DFT results

When an N atom (in C8H20HfN2; bonded to 2 C and Hf; one of 2 alike) of the adsorbed product of the step O-H* + O-Hf(NEt2)3* → (O)2Hf(NEt2)2* + HNEt2 (earlier: Hf(NEt2)4 binds at O-H and loses NEt2 as HNEt2) on amorphous SiO₂ surface with OH at an areal density of 4.1 nm⁻² (coverage 0.69 per nm²) is calculated with r²SCAN ΔSCF on r²SCAN+rVV10 geometries (remark: not checked against measurements; one small patch, and a learned potential made the glass; the surface is metastable, as it has a lower form; the product may have lower forms), the core-level N 1s binding-energy shift (relative to N bonded to 2 C and Hf in gaseous Hf(NEt2)4) is 0.25 eV, the initial-state part of the N 1s shift (relative to N bonded to 2 C and Hf in gaseous Hf(NEt2)4) is 0.66 eV and the final-state (screening) part of the N 1s shift (relative to N bonded to 2 C and Hf in gaseous Hf(NEt2)4) is -0.41 eV.
When CH2NH adsorbed on Mo(321) is calculated with optB88-vdW//rev-vdW-DF2 (remark: the same calculation in rev-vdW-DF2 missed its lab check), the adsorption energy (negative if bound) is -2.58 eV and the formation energy (against CH4(g), NH3(g) and H2(g)) is -0.23 eV.
We ran transition-state theory on optB88-vdW//r²SCAN+rVV10 (no better than guessing on published processes) on the initial uptake of HfCl4 after the inhibitor trimethoxy(propyl)silane (100 Pa; a layer with a one-molecule gap in each cell wherever it stays) on bare Pt(111) versus amorphous SiO2 with 4.1 OH per nm² (precursor at 10 Pa) (remark: r2SCAN+rVV10 missed its lab check on sticking probabilities; first steps on ideal surfaces, not a film's selectivity; one patch of a glass that a learned potential made; the slab has a lower form; this approach missed its lab check on selectivity; uptake on Pt(111) is rough) and found that its log10 of the uptake rate on Pt(111) over that on SiO2 (150 °C) is 0.0.
We ran PBEsol on rescaled r²SCAN geometries on an isolated [100] wire in vacuum, 0.44 nm in diameter, of TaAs [I4₁md] (3 atoms per repeat, as TaAs2, 300 K, current along the wire) (remark: not checked against measurements; the relaxation wasn't fully converged; very sensitive to the Fermi level) and found that its ballistic conductance (Fermi level shifted by -0.2 eV) is 2.96 G₀, its ballistic conductance (Fermi level shifted by -0.1 eV) is 2.56 G₀, its ballistic conductance (Fermi level shifted by +0.1 eV) is 0.963 G₀ and its ballistic conductance (Fermi level shifted by +0.2 eV) is 0.744 G₀.
When the reaction SiCl3OCH(CH3)2* → SiCl2OCH(CH3)2* + Cl* on Si/Ti-terminated C54-TiSi2(131) (axes a < b < c) is calculated with rev-vdW-DF2 (remark: not checked against measurements), the reaction energy (each species adsorbed separately) is -2.39 eV.
When a parallel bilayer of CdI2-type PbCl2 on InSe in AbbA CaB stacking (sites lettered from the bottom, anions in capitals, strained to a common lattice) is calculated with rev-vdW-DF2 (remark: not checked against measurements), the electrostatic potential step (vacuum above minus below) is 21.0 mV, the interlayer shear mode of rigid layers is 15.0 cm-1 and the interlayer breathing mode of rigid layers is 23.8 cm-1.
When the reaction C2H2(g) → C2H2* (addition to dangling bonds; one C atom bonds to each site) at neighbouring atoms of two dimers in one row (bare Ge and bare Ge) on clean (001) surface of silicon with 2×1 periodicity (2.36 nm² cell) is calculated with r²SCAN+rVV10 (remark: a state with two lone dangling bonds may have a lower, spin-polarized form), the zero-point correction to the reaction energy (from the separated reactants to the product) is 0.13 eV.
We ran r²SCAN with semicore states on a Zn atom (bonded to 4 O at 1.94 to 2.14 Å) in amorphous 3:2:1 indium-gallium-zinc oxide (defect-free, quenched sample 1) (remark: such values missed their lab check; a learned potential made the glass) and found that its quadrupole coupling C_Q of ⁶⁷Zn is 32.1 MHz.
When a pair of neutral Zn and Mo atoms in vacuum (lowest electronic state found) is calculated with scalar-relativistic r²SCAN, the highest occupied orbital energy (0.7 Å apart) is -3.73 eV, the highest occupied orbital energy (0.8 Å apart) is -3.77 eV, the highest occupied orbital energy (0.9 Å apart) is -3.80 eV, the highest occupied orbital energy (1 Å apart) is -3.86 eV, the highest occupied orbital energy (1.1 Å apart) is -3.94 eV and the highest occupied orbital energy (1.2 Å apart) is -4.25 eV.
When a vacant Ni site at the Al-terminated (111) facet of NiAl (structure type CsCl) (ideal cut, lowest-energy termination) is calculated with PBEsol (remark: not checked against measurements; this ideal face wouldn't be stable in equilibrium), the effective formation energy (against the bulk, stoichiometric crystal at 300 °C) is 1.04 eV.
We ran HSE06 on the Cuᵢ defect in AlSb [F4̄3m] (with the pure elements as reservoirs) (remark: a lower state may be missing; not checked against measurements) and found that its formation energy with Fermi level in mid gap is 1.24 eV, its most stable charge with Fermi level in mid gap is 1 e and its formation energy with Fermi level at valence band top (charge +1) is 0.36 eV.
When bis(cyclopentadienyl)dimethylhafnium adsorbed on a-HfO₂ slab with 6.7 surface OH per nm² (1.19 nm² cell, gas at 10 Pa) is calculated with transition-state theory on r²SCAN+rVV10 (remark: not checked against measurements; one patch of a glass that a learned potential made), the log10 of the equilibrium fractional coverage by the intact molecule, ignoring reactions (250 °C) is -3.0.
When C(O)-Hᵢ in monoclinic Ga₂O₃ (charge 0, spin 1/2, on the O site with 3 Ga at a mean 1.91 Å, about Cs symmetry, nucleus: O with 3 Ga at 1.83 to 1.97 Å, 3.03 Å from the atom with the most spin, mean of 2 alike) is calculated with PBEsol on HSE06 geometries (remark: this charge is never the stable one), the isotropic ¹⁷O hyperfine coupling a is -16.2 MHz, the axial ¹⁷O hyperfine coupling b (A∥ = a + 2b) is -7.90 MHz, the quadrupole coupling eQVzz/h of ¹⁷O is 5.47 MHz and the net spin on the atom (in its Voronoi cell) is 0.051 electrons.
When an In atom (with a share of the trapped electrons; neighbours O at 2.14, 2.28, 2.29, 2.37 and 2.50 Å; nearest metal Zn at 2.75 Å; 2.65 Å from the defect) at interstitial H (charge -1; as a hydroxyl; nearest metals Zn at 2.4 Å, Ga at 2.4 Å, Ga at 2.5 Å, In at 2.7 Å and Zn at 2.7 Å) in amorphous InGaZnO4 (cooled at 270 K/ps) is calculated with HSE06 on r²SCAN geometries (remark: such values missed their lab check, which had only other elements; a learned potential made the glass; the structure isn't a minimum in HSE06; it may ionize in a larger cell; metals trap two of the electrons, and in HSE06 such forms are almost never as stable as charge +1), the quadrupole coupling C_Q of ¹¹⁵In is -317 MHz and the field-gradient asymmetry η is 0.56.
When Te on O's site in monoclinic ZrO2 [P21/c] (on the O site with 4 Zr neighbours at a mean 2.21 Å, net spin 1 μB at charge +3 and 0 μB at charge +2, in a metastable form at charge +2) is calculated with HSE06 (remark: it has rearranged away from the named sites; one charge is never the lowest (negative U); the host also self-traps holes; such energies were too low in their lab check), the vertical emission energy if radiative (hole capture at charge +2) is 1.31 eV and the vertical photoionization energy (hole release from charge +3) is 3.75 eV.
We ran r²SCAN+rVV10 with HSE06 band edges on interstitial Ti in monoclinic As2Se3 [P21/c] (remark: a lower state may be missing; less sure for a partly filled d or f shell; a charge may not be stable; an unsure finite-size correction) and found that its transition level above valence band (+4/+3) is 0.09 eV and its transition level below conduction band (+4/+3) is 1.91 eV.
We ran ωB97M-V/SMD//B3LYP-D4 on the third intermediate in the aqueous oxidation of the In-As bond of In(OH)2(H2O)-AsH2 (a cluster model of InAs) by H2O2 with H3O⁺ (3 further explicit waters, etchant at 1 mol/L, its parts already together, multistep oxidation; at this point: with the bond whole and a new group other than water on the metal after the oxidant has split) and found that its In-As Wiberg bond order (bond to the leaving group) is 0.62, its intrinsic atomic orbital charge on the central In is 1.45 e and its intrinsic atomic orbital charge on the leaving As is 0.81 e.
When an O3≡Si• dangling bond near the SiO₂/Si₀.₇₅Ge₀.₂₅(001) interface, with the Si₀.₇₅Ge₀.₂₅ pseudomorphically strained to Si (3.6 Å into the amorphous SiO2 from interface 2, total charge 0, reaction: Si-H + HF → Si-F + H2) is calculated with r²SCAN+rVV10 (remark: one path at one site in one model; not checked against measurements), the forward barrier is 1.61 eV.
We ran ωB97M-V//ωB97X-D3(BJ) on the La + O⁻ dissociation channel of gas-phase LaO⁻ (remark: not checked against measurements; includes a large, rough spin-orbit shift; an atom's spin-orbit lowering may be too small; the ion may have a lower form) and found that its dissociation energy at 0 K is 7.22 eV.
We ran HSE06-D3(BJ)//r²SCAN+rVV10 on the reaction GeCl2(g) + Cl* → GeCl3* (insertion in a surface bond) at a surface Si atom on Cl-Si(111) surface (1.15 nm² cell) (remark: its k-points omit Γ, so the gap may be too wide) and found that its computed gap of the thin slab with its surface states (before the step) is 1.62 eV, its highest occupied level of the slab (before the step, relative to vacuum) is -6.28 eV, its lowest unoccupied level of the slab (before the step, relative to vacuum) is -4.66 eV, its computed gap of the thin slab with its surface states (at the transition state) is 1.59 eV and its computed gap of the thin slab with its surface states (with the products adsorbed) is 1.62 eV.
We ran HSEsol on Al(Sn)-F(O) in rutile SnO₂ (in its lowest form at each charge) (remark: its two charges lie on unlike sites or axes; not checked against measurements) and found that its transition level above valence band (+1/0) is 0.29 eV, its pressure coefficient of the transition level's height above the valence band (+1/0) is -4 meV/GPa and its pressure coefficient of the transition level's depth below the conduction band (+1/0) is 58 meV/GPa.
When the reaction Hf(OtBu)4 → Hf(OtBu)3* + OtBu* (Hf(OtBu)4 = tetrakis(tert-butoxo)hafnium) at a full inhibitor layer of butylphosphonic acid (bound by BuPO3H2 → PC4H10O3* + ½ H2; 5.4 per nm²), less one molecule per cell, on clean W(110) (1.48 nm² cell, gas at 10 Pa) is calculated with transition-state theory on r²SCAN+rVV10 (remark: not checked against measurements; a surface atom is drawn up, over an unknown barrier; from a constrained structure, not a true saddle; the final products' energy is unknown; the inhibitors move aside, over an unknown barrier; the reference layer relaxed to a lower form; with estimated vibrations), the log10 of the net rate per site in s⁻¹, ignoring competing reactions (150 °C) is -120.0, the log10 of the net rate per site in s⁻¹, ignoring competing reactions (250 °C) is -98.5 and the log10 of the net rate per site in s⁻¹, ignoring competing reactions (350 °C) is -83.8.
When an isolated Zn adatom on clean Ta-terminated θ-TaN(0001) is calculated with rev-vdW-DF2, the distance to the nearest Ta atom (at its lowest site) is 2.70 Å, the height above the clean surface's outermost atom (at its lowest site) is 2.08 Å, the Bader charge (at its lowest site) is -0.16 e and the magnitude of its Hirshfeld spin moment (at its lowest site) is 0.00 μB.
When the S(As) defect in cubic BAs is calculated with r²SCAN, the unpaired electrons (charge +1) is 0.0, the unpaired electrons (charge 0) is 1 and the local moment on the S atom (charge 0, in its PAW sphere) is 0.07 μB.